First-principles data

formula; system; theory; remark; result
clean NiSi(010) (Pnma setting, b the shortest axis); "surface Si atom (bonded to 4 Ni and Si, and to C and Ni of the adsorbate; level with the adsorbate-free surface's top heavy atom) beside intact adsorbed Ni(CO)4, coverage 0.89 per nm²"; RPBE ΔSCF on r²SCAN+rVV10 geometries; "its lab check passed, but had no case like this; the thin slab distorts; the surface is metastable, as it has a lower form; partly dissociated, with a bond stretched by over 18%; at best metastable, as a reacted form is lower"; "core-level Si 2p3/2 binding energy (from the Fermi level, calibrated to one measured line) 99.85 eV; core-level Si 2p3/2 binding-energy shift (relative to the substrate's own line) 0.17 eV"
bare (0001) face of beta-Si₃N₄; Si atom (bonded to 2 C and 2 N, and to N of the surface) of intact adsorbed SiMe2(NMe2)2, coverage 0.67 per nm²; r²SCAN ΔSCF on r²SCAN+rVV10 geometries; "its lab check passed, but had no case like this; the surface is metastable, as it has a lower form; at best metastable, as a reacted form is lower"; "core-level Si 2p3/2 binding energy (from the vacuum level of the adsorbate-free surface, calibrated to one measured line) 107.79 eV; core-level Si 2p3/2 binding-energy shift (relative to the substrate's own line) 0.98 eV; initial-state part of the Si 2p3/2 shift (relative to the substrate's own line) 1.00 eV; final-state (screening) part of the Si 2p3/2 shift (relative to the substrate's own line) -0.02 eV"
α-cristobalite SiO₂(101) with a surface NH₂ density of 4.9 nm⁻²; "Si atom (in Cl5Si2; bonded to 2 Cl and Si, and to N of the surface) of the adsorbed product of the step N-H* + Si2Cl6 → N-Si(SiCl3)Cl2* + HCl (SiCl3 = trichlorosilyl), coverage 0.61 per nm²"; HSE06 ΔSCF on r²SCAN+rVV10 geometries; "its lab check passed, but had no case like this; one of several forms of this termination; the surface is metastable, as it has a lower form; the product may have lower forms"; "core-level Si 2p3/2 binding energy (from the vacuum level of the adsorbate-free surface, calibrated to one measured line) 107.18 eV; core-level Si 2p3/2 binding-energy shift (relative to the substrate's own line) 0.15 eV"
bare θ-TaN(0001), ending in Ta; "Si atom (in C4H12NSi; bonded to N and 2 C, and to 2 Ta of the surface) of reacted SiMe3(NMe2) (split into C4H12NSi (on Ta), CH2 (on Ta) and H (on Ta)), coverage 1.12 per nm²"; PBEsol ΔSCF on r²SCAN+rVV10 geometries; "its lab check passed, but had no case like this; the surface is metastable, as it has a lower form; other products may be lower"; core-level Si 2p3/2 binding energy (from the Fermi level, calibrated to one measured line) 100.19 eV
AlN(10-10), with one NH2 on each top Al and one H on each top N; "Si atom (in C4H13N2Si; bonded to H and 2 N, and to N of the surface) of the adsorbed product of the step N-H* + SiH(NMe2)3 → N-SiH(NMe2)2* + HNMe2, coverage 1.08 per nm²"; HSE06 ΔSCF on r²SCAN+rVV10 geometries; "its lab check passed, but had no case like this; the product may have lower forms"; core-level Si 2p3/2 binding energy (from the vacuum level of the adsorbate-free surface, calibrated to one measured line) 105.09 eV
clean (112̄0) surface of the 4H polytype of SiC; "surface Si atom (bonded to 3 C, and to N of the adsorbate; 0.1 Å below the adsorbate-free surface's top heavy atom) beside intact adsorbed aniline, coverage 0.93 per nm²"; PBEsol ΔSCF on r²SCAN+rVV10 geometries; -; "core-level Si 2p3/2 binding energy (from the vacuum level of the adsorbate-free surface, calibrated to one measured line) 105.55 eV; core-level Si 2p3/2 binding-energy shift (relative to the substrate's own line) -0.02 eV"
dimerized (100) face of Si₀.₅Ge₀.₅, each dimer carrying OH on its silicon atom and H on its germanium atom, with the OH groups zigzagging from side to side along the row; "surface Si atom (bonded to O, Si and 2 Ge, and to N of the adsorbate; 1.1 Å below the adsorbate-free surface's top heavy atom) beside intact adsorbed Hf(NMe2)4, coverage 0.82 per nm²"; PBEsol ΔSCF on r²SCAN+rVV10 geometries; "its lab check passed, but had no case like this; one random arrangement of the alloy; at best metastable, as a reacted form is lower"; "core-level Si 2p3/2 binding energy (from the vacuum level of the adsorbate-free surface, calibrated to one measured line) 105.03 eV; core-level Si 2p3/2 binding-energy shift (relative to the substrate's own line) 1.26 eV"
Ru(0001), with a full layer of H in fcc hollows; Si atom (bonded to H and N, and to 3 Ru of the surface) of intact adsorbed SiH3(NEt2), coverage 0.99 per nm²; PBEsol ΔSCF on r²SCAN+rVV10 geometries; its lab check passed, but had no case like this; core-level Si 2p3/2 binding energy (from the Fermi level, calibrated to one measured line) 100.39 eV
Si(100)-2×1 surface saturated with H–Si–Si–NH₂ dimers, all oriented the same way within a row; "surface Si atom (bonded to 2 Si, and to O and Ru of the adsorbate; 2.4 Å below the adsorbate-free surface's top heavy atom) beside reacted RuO4 (split into ORu (on Si) and 3 × O (on Si)), coverage 0.85 per nm²"; HSE06 ΔSCF on r²SCAN+rVV10 geometries; "its lab check passed, but had no case like this; other products may be lower"; "core-level Si 2p3/2 binding energy (from the vacuum level of the adsorbate-free surface, calibrated to one measured line) 104.16 eV; core-level Si 2p3/2 binding-energy shift (relative to the substrate's own line) 0.80 eV"
bare MgO(100); "Si atom (in a molecule with no bond to the surface; bonded to N and 3 C; one of 2 alike) of intact adsorbed SiMe3(NHSiMe3), coverage 0.71 per nm²"; r²SCAN ΔSCF on r²SCAN+rVV10 geometries; its lab check passed, but had no case like this; core-level Si 2p3/2 binding energy (from the vacuum level of the adsorbate-free surface, calibrated to one measured line) 105.43 eV
clean (001) face of TiSi₂ in the C54 structure; "surface Si atom (bonded to Si and 4 Ti, and to Ta of the adsorbate; 0.1 Å below the adsorbate-free surface's top heavy atom; one of 2 alike) beside reacted TaF5 (split into F4Ta (on Si and Ti) and F (on Ti)), coverage 0.64 per nm²"; PBEsol ΔSCF on r²SCAN+rVV10 geometries; "its lab check passed, but had no case like this; the thin slab distorts; the surface is metastable, as it has a lower form; other products may be lower"; "core-level Si 2p3/2 binding energy (from the Fermi level, calibrated to one measured line) 99.11 eV; core-level Si 2p3/2 binding-energy shift (relative to the substrate's own line) -0.05 eV"
pristine am-Al₂O₃ surface; "Si atom (in ClH2Si; bonded to 2 H and Cl, and to O of the surface) of reacted SiH2Cl2 (split into ClH2Si (on O) and Cl (on Al)), coverage 0.90 per nm²"; HSE06 ΔSCF on r²SCAN+rVV10 geometries; "its lab check passed, but had no case like this; one small patch, and a learned potential made the glass; other products may be lower"; core-level Si 2p3/2 binding energy (from the vacuum level of the adsorbate-free surface, calibrated to one measured line) 108.20 eV
bare anatase-phase TiO₂ (101) substrate; Si atom (bonded to 2 N and 2 C) of intact adsorbed SiMe2(NMe2)2, coverage 0.86 per nm²; PBEsol ΔSCF on r²SCAN+rVV10 geometries; its lab check passed, but had no case like this; core-level Si 2p3/2 binding energy (from the vacuum level of the adsorbate-free surface, calibrated to one measured line) 106.89 eV
hydroxyl-covered monoclinic ZrO₂(1̄11) with a bridging OH density of 4.5 × 10¹⁴ cm⁻²; Si atom (bonded to 2 Cl and Si, and to 2 O of the surface) of intact adsorbed Si2Cl6, coverage 0.75 per nm²; r²SCAN ΔSCF on r²SCAN+rVV10 geometries; "its lab check passed, but had no case like this; partly dissociated, with a bond stretched by over 18%; a bond of the surface opens"; core-level Si 2p3/2 binding energy (from the vacuum level of the adsorbate-free surface, calibrated to one measured line) 106.96 eV